When Cr(Si) in β-Si3N4 is calculated with r2SCAN with HSE06 band edges (remark: such peaks were too low in GaN; this method missed its lab check on levels), the vertical emission energy for radiative hole capture by the -1 state is 2.19 eV.